First-principles data

| Formula | Symmetry | Case | Method | Remark | Result |
|---|---|---|---|---|---|
| Sr8Al12SnO24 | Pm-3m, No. 221 | (1 1 0) facet | r2SCAN meta-GGA | - | work function φ 3.46 eV |
| Na2La2Th5 | P-3m1 | - | r2SCAN+rVV10 | - | {0001} Wulff area fraction 61 % |
| Sr3TiN3H | Cmcm, No. 63 | - | r2SCAN+rVV10 | - | density ρ 4.37 g/cm³; energy above the convex hull of competing phases 153 meV per atom; cohesion energy 4.52 eV atom⁻¹ |
| Cs2PtIn4 | I4/mmm, No. 139 | - | r2SCAN+rVV10 | - | calculated band gap 0.00 eV |
| K5LiIn2NHS5 | P1 | - | derived from HSE06, and from the study of self-trapping (r2SCAN+rVV10, with the carrier's self-interaction removed), with any spin-orbit correction | - | calculated conduction band minimum relative to the small hole polaron level, with any spin-orbit correction to Eg 1.63 eV |
| MgCdBe2Te4 | Pc, No. 7 | - | r2SCAN+rVV10 | - | calculated band gap 2.43 eV |
| Li18Cd11Sn9SbHS39 | P1 | (011) surface | r2SCAN meta-GGA | perhaps lowered by a distortion | E_surf 0.49 J m-2 |
| Ti4NbOs | C2/m, No. 12 | - | r2SCAN meta-GGA | - | bulk elastic modulus 159 GPa |
| Na2ZnSiO4 | Pc | - | r2SCAN meta-GGA | - | clamped-ion permittivity ε∞ computed with the r2SCAN functional 2.63 |
| Sr9Bi2Te6 | Cmc2_1, No. 36 | neutral Te vacancy (V_Te) | r2SCAN+rVV10 | - | vacancy-induced change in total magnetic moment 0.00 μB |
| LaCuO2 | P6_3/mmc, No. 194 | - | a learned potential, on slabs that it relaxed and DFT didn't | - | average surface energy of the equilibrium crystal shape from slabs relaxed with a machine-learned potential rather than DFT 0.94 J m-2; Wulff area fraction of the main facet family from slabs relaxed with a machine-learning potential but not with DFT 49 %; equilibrium morphology flatness from MLFF-optimised slabs without DFT re-optimisation 1; elongation of the Wulff construction from slabs optimized with a machine learning interatomic potential but not with DFT 1.44; Wulff shape sphericity (MLIP-relaxed slabs, no DFT relaxation) 0.93 |
| TbMoSi | Pmmn, No. 59 | - | r2SCAN meta-GGA | 4f moments left out; the magnetic order is undecided | magnetic moment per atom 0.17 μB/atom |
| Cu2AuO4 | C2/c, No. 15 | (1 1 0) facet | r2SCAN+U+rVV10 | may be polar | E_surf 1.34 J m-2 |
| Zr3SnO | Cmcm, No. 63 | - | r2SCAN meta-GGA | - | crystal elongation from the Wulff construction 1.18; flatness of the equilibrium crystal shape 1.09; fraction of the Wulff shape covered by the predominant {hkl} family 49 %; weighted surface energy γ̄ (Wulff shape) 1.36 J m-2; energy of formation of a 5 nm nanocrystal -1.209 eV atom⁻¹; Wadell sphericity of the Wulff polyhedron 0.92 |
| Sr2CeRuO6 | P2_1/c, No. 14 | - | r2SCAN meta-GGA | - | magnetic moment per atom 0.00 μB/atom |
| KNa2LaPd6B2 | P6/mmm | - | r2SCAN meta-GGA | - | magnetic moment per atom 0.00 μB/atom |
| RbLi11TaSb3S16 | P-1, No. 2 | - | DFT (PBEsol) | - | G 9 GPa; modulus of elasticity 25 GPa |
| BeWO4 | Pm-3n | - | a fit to the RPA's screening (on r2SCAN's bands) | - | screening parameter 1.13 Å⁻¹ |
| W2As3TeSe3 | P312, No. 149 | (11-23) facet | r2SCAN+rVV10 | perhaps lowered by a distortion | E_surf 0.70 J m-2 |
| Sc4Ta2C5 | C2/m, No. 12 | - | r2SCAN meta-GGA | - | bulk elastic modulus 175 GPa |
| Pb2MgSe3 | Pnma, No. 62 | - | r2SCAN+rVV10 | - | magnetic moment per atom 0.00 μB/atom |
| KSc2Os | P4/nmm, No. 129 | - | r2SCAN meta-GGA | - | formation enthalpy -0.19 eV atom⁻¹ |
| NiPt3Sn4 | P-3m1, No. 164 | - | DFT (PBEsol) | - | bulk elastic modulus 142 GPa |
| CaLu2Rh2GeSi2 | Cmcm, No. 63 | (0 1 0) facet | r2SCAN meta-GGA | - | work function φ 3.16 eV |
| Ti2Tl2N | P6_3/mmc, No. 194 | - | r2SCAN meta-GGA | - | mean atomic volume 17.2 Å^3/atom |
| Ba2MgUO6 | Fm-3m | element: O | r2SCAN meta-GGA | - | O vacancy formation energy E_vac at the surface 3.08 eV |
| GaGe2Si15Te2 | P-3m1, No. 164 | - | r2SCAN+D4 | - | magnetic moment per atom 0.00 μB/atom |
| Ba2TiSnO6 | Fm-3m, No. 225 | - | the study of doping limits (r2SCAN, against HSE06's band edges) | - | p-type dopability limit above the valence band edge 0.94 eV; E_CBM − E_pin for n-type doping 0.89 eV |
| MoRu3 | P6_3/mmc, No. 194 | - | r2SCAN meta-GGA | - | bulk elastic modulus 321 GPa |
| PbAsO2Cl | P2_12_12_1, No. 19 | - | r2SCAN meta-GGA | - | magnetic moment per atom 0.00 μB/atom |
| Ba5NiBi2 | Pbam | - | r2SCAN meta-GGA | - | mean atomic volume 41.3 Å^3/atom |
| Sc3WRe5 | Imma | (132) surface | r2SCAN meta-GGA | - | E_surf 2.88 J m-2 |